An O atom (bonded to 3 In and 1 Zn; 3.23 Å from the defect) at interstitial H (charge -1; as H on metal; nearest metals Zn at 1.7 Å, Zn at 1.9 Å, In at 2.2 Å, Ga at 2.7 Å and Ga at 3.1 Å) in InGaZnO$_{4}$ quenched into the amorphous state at 3 K ps⁻¹ was studied in LAK on r2SCAN geometries (remark: such values missed their lab check; a learned potential made the glass; usually not the lowest form at this charge; includes a lasting rearrangement of the glass), where its ¹⁷O quadrupole coupling C_Q (eQV_zz/h) equals 1.58 MHz.